Simulation summary

monoclinic NiGaTe2 [C2/m, monoclinic] was studied in r2SCAN+rVV10, where its net magnetization equals 0.00 μB per atom.
Within r2SCAN+U+rVV10, triclinic FeReF7 [P-1, triclinic] is found to have a maximum atomic magnetic moment μ_max of 4.08 μ_B, a magnetisation μ_0M of 0.00 T and an energy of the lowest non-ferromagnetic order relative to the ferromagnetic state of -120 meV per magnetic atom.
tetragonal Mn2Ti3N5 [P4/mmm, tetragonal] was studied in DFT-r2SCAN, where its net magnetization equals 0.00 μB per atom.
monoclinic VSbO4Se [P2_1, monoclinic] was studied in r2SCAN+U+rVV10 (remark: the magnetic order is undecided), where its maximum atomic magnetic moment μ_max equals 1.53 μ_B, its magnetisation μ_0M equals 0.00 T and its energy of the lowest non-ferromagnetic order relative to the ferromagnetic state equals -4 meV per magnetic atom.
Within DFT-r2SCAN, monoclinic Cr3Mo3N5 [Cm, monoclinic] is found to have an incompressibility of 300 GPa.
Within DFT-r2SCAN, monoclinic SrAu4S3 [P2/m, monoclinic] is found to have a ΔE_f of -0.67 eV/atom.
Within r2SCAN+DMFT at 600 K with a fixed double counting, rhombohedral Ta4MnC5 [R-3m, rhombohedral] (double counting: fixed, bands: r2scan, kelvin: 600) is found to have a spectral weight on magnetic ions normalised to the total at the poorer edge of the DMFT energy gap, assigned 0 if there is no gap or a broad band sets it of 0.00 %.
In experiments on PrH3 (Fm-3m), the density is 5.81 g/cm³ (fcc). Within DFT-r2SCAN, PrH3 [Fm-3m] is found to have a ρ of 5.79 g/cm³, an energy relative to competing phases of 48 meV per atom and a N(E_F) of 0.04 per eV per atom.
The (1 3 0) surface plane of orthorhombic Ti2Mn2FeAl [Cmcm, orthorhombic] was studied in DFT-r2SCAN, where its surface energy equals 2.02 J m-2.
Within DFT-r2SCAN, trigonal V7CrGa4N4 [P-3m1, trigonal] is found to have a rigidity modulus of 114 GPa and a Young's modulus of 279 GPa.
Within DFT-r2SCAN, orthorhombic NaRaP [Pnma, orthorhombic] is found to have a net magnetization of 0.00 μB per atom.
Within r2SCAN+U, orthorhombic CuPO4 [Pnma, orthorhombic] is found to have a V/N of 12.9 Å³ per atom.
Within r2SCAN+rVV10, NiSn2Te3 [P4/mmm] (remark: the magnetic order is undecided) is found to have a net magnetization of 0.00 μB per atom.
Within r2SCAN+rVV10, monoclinic Bi2CuInO6 [P2_1/c, monoclinic] is found to have a net magnetization of 0.00 μB per atom.
Within r2SCAN+rVV10, triclinic Cu2MoTe5 [P1, triclinic] is found to have a ΔE_f of -0.06 eV/atom.
trigonal Nb3TeI6Br [P3m1, trigonal] was studied in rev-vdW-DF2, where its vacuum level offset ΔE_vac between the two sides of an isolated layer equals 0.49 eV and its electron affinity of the freestanding monolayer equals 4.59 eV.
Within DFT-r2SCAN, hexagonal ThFe2B2 [P6_222, hexagonal] is found to have a net magnetization of 0.00 μB per atom.
Within DFT-r2SCAN, Sr2In3N2 [P21/m] is found to have a ρ of 6.17 g/cm³, an energy relative to competing phases of 55 meV per atom, a cohesive energy of 3.43 eV/atom and a N(E_F) of 0.15 per eV per atom.
tetragonal SrBeO2 [I-42d, tetragonal] was studied in DFT-r2SCAN, where its net magnetization equals 0.00 μB per atom.
Within r2SCAN+U, cubic Ra3Fe4O9 [Im-3, cubic] is found to have a net magnetization of 0.16 μB per atom.
As measured, AgBr (Fm-3m) has a band gap of 2.68 eV (indirect). Within DFT-r2SCAN, tetragonal AgBr [P-42_1m, tetragonal] is found to have a calculated band-gap energy of 1.30 eV.
hexagonal Mn3CoIr4 [P6_3/mmc, hexagonal] was studied in DFT-r2SCAN, where its E(lowest collinear) − E(spin spiral) equals 0.0 meV per magnetic atom, its spin-spiral twist rate q equals 0 ° per nm and its spin-spiral turn angle between the closest neighbors that turn, measured from collinear alignment equals 0.00 degrees.
Within DFT-r2SCAN, Hf4FeC3 [P63/mmc] is found to have a maximum atomic magnetic moment μ_max of 2.42 μ_B, a magnetisation μ_0M of 0.00 T, a Fermi-level spin polarization magnitude of 0.00 % and an energy of the lowest non-ferromagnetic order relative to the ferromagnetic state of -8 meV per magnetic atom.
Within optB86b-vdW, Ag3RuS8 [R-3] is found to have a ρ of 5.19 g/cm³, an energy relative to competing phases of 21 meV per atom and a N(E_F) of 0.31 per eV per atom.